Computed values

## baddeleyite-type HfO2, Hf-site Ti paired with O-site C (Ti_Hf–C_O), charge +1, spin 1/2, on the O site with 3 Hf at a mean 2.08 Å, about C1 symmetry, nucleus: O with 2 Hf at 2.01 to 2.02 Å and 1 Ti at 2.23 Å, 2.59 Å from the atom with the most spin
PBEsol on HSE06 geometries results
remark: this charge is never the stable one
isotropic hyperfine parameter a for ¹⁷O: -7.28 MHz
¹⁷O dipolar hyperfine coupling T (A∥ = a_iso + 2T): -5.99 MHz
net spin within the atom's Voronoi cell: 0.044 electrons